| Crystal | Symmetry | System | Method | Remark | E_vac − EF [eV] |
|---|---|---|---|---|---|
| ZrGa2Al3 | C2/c | (001) surface, 15.6 Å film | DFT-LDA | - | 4.06 |
| Ga3ZnCo4 | P4/mmm | (110) surface, slab thickness = 10.0 Å | HISS | - | 4.69 |
| Pt2W | Cmcm | (001) surface, slab thickness = 11.3 Å | DFT (PBEsol) | - | 5.44 |
| Co2Mn2SiGe | P-6m2 | (11-20) surface, slab thickness = 4.0 Å | DFT (PBEsol) | - | 4.70 |
| In2PSb | Amm2 | (110) surface, slab thickness = 3.6 Å | DFT (PBEsol) | - | 4.52 |
| SiSbSe3 | - | v_Sb (q = 0) center in a sheet, 30-atom supercell | DFT-LDA | - | 5.57 |
| W2Mo5 | I4/mmm | (101) surface, 9.3 Å film | r²SCAN+SOC | - | 3.88 |
| InPt2SrSb | P21/m | (010) surface, slab thickness = 9.0 Å | r2SCAN meta-GGA | doubtful: the cells may differ in a second way, such as a distortion that only some of them made, so their differences needn't come from the stated change | 3.83 |
| CuAuPt4 | P4/mmm | (110) surface, slab thickness = 9.8 Å | HSE06 hybrid DFT | - | 5.50 |
| Al3CrLa2 | P63/mmc | (10-10) surface, slab thickness = 4.9 Å | HSE06 hybrid DFT | - | 2.85 |
| In3Ni | P42/mnm | (100) surface, slab thickness = 13.5 Å | GAM | - | 4.05 |
| cobalt monoboride | I41/amd | (110) surface, slab thickness = 5.2 Å | HSE06 hybrid DFT | - | 5.08 |
| VPd7 | I4/mmm | (100) surface, 9.7 Å film | r²SCAN+rVV10 | doubtful | 4.91 |
| CoPd2Ni | R3m | (11-20) surface, 6.6 Å film | r2SCAN meta-GGA | - | 4.46 |
| CaIn2 | P63/mmc | (11-20) surface, 9.7 Å film | r2SCAN meta-GGA | - | 3.97 |
| MgIr2 | P63/mmc | (10-10) surface, 13.4 Å film | HISS | - | 4.15 |
| RuLa | P63/mmc | (11-20) surface, slab thickness = 9.7 Å | r2SCAN meta-GGA | doubtful | 2.75 |
| TaMo | P4/nmm | (100) surface, 9.6 Å film | HSE12s | - | 3.76 |
| MoTiC | - | (110) surface slab, approximately 8 Å thick, with V on the outermost Ti sites | HSE06 hybrid DFT | doubtful: this k-mesh is coarse for a metal | 3.79 |
| Sc6IrAg5 | Cmmm | (010) surface, 7.1 Å film | DFT (PBEsol) | - | 3.72 |
| RhRu4Ti5 | P4/mmm | (110) surface, slab thickness = 6.5 Å | optB88-vdW | - | 4.30 |
| Rh3Ru | Pm-3m | (311) surface, slab thickness = 9.1 Å | r2SCAN meta-GGA | - | 4.79 |
| PtV2 | Fmmm | (001) surface, slab thickness = 17.6 Å | optB88-vdW | - | 4.56 |
| Au2BrI | - | Zn_Au center in a sheet, 25% Zn doping | DFT (PBEsol) | doubtful | 4.67 |